| crystal | symmetry | method | remark | result |
|---|---|---|---|---|
| FeCu3 | I4/mmm | SevenNet-l3i5 (machine-learned potential) | without LO-TO splitting | maximum zone-center phonon frequency (no LO-TO splitting) 234 cm^-1 |
| CsVF6 | F-43m | LDA | - | volume per atom 17.8 Å³ per atom |